Simulation summary

At the DD-PBE0 on HSE06 geometries level, the C-vacancy pair (C(B)–V(B)) in h-BN (P63/mmc) (at the measured lattice, charge 0, spin 1, about Cs symmetry, nucleus: B with 3 N at 1.39 to 1.47 Å, 3.95 Å from the atom with the most spin) (remark: not fully relaxed) shows an isotropic ¹¹B hyperfine coupling constant of -6.55 MHz, an axial part b of the boron-11 hyperfine tensor (where A∥ = a + 2b) of 3.35 MHz, a CQ(¹¹B) of 3.40 MHz and an integrated spin magnetization in the atom's Voronoi volume of -0.002 electrons.